ZrSnS2Se2, isolated sheet, uniaxially strained by -1% along a shortest lattice vector
functional: DFT-PBE
remark: doubtful
workfunction: 6.0 eV

Ga4TeSe3 [P3m1], -2% biaxial strain in the (0001) plane
functional: PBE+D3(BJ)
E_strained − E_unstrained: 6.974 meV/atom
average in-plane stress (tensile positive): -2.237 GPa